Simulation summary

## LiMnSi2O6 (space group C2/c), element: O, u: Mn 4
r2SCAN+U with 4 eV on Mn results
surface V_O formation energy: 1.24 eV

## ordered Hg0.25Zn0.75Se (space group Pmn21)
r²SCAN results
calculated Eg^dir: 1.12 eV

## Y8Sc18GaN27 (space group P3m1)
HSE results
formation energy from the elements: -1.9 eV/atom

## Ga7AlRh8F48 (space group R-3)
r2SCAN0 results
formation energy from the elements: -2.6 eV/atom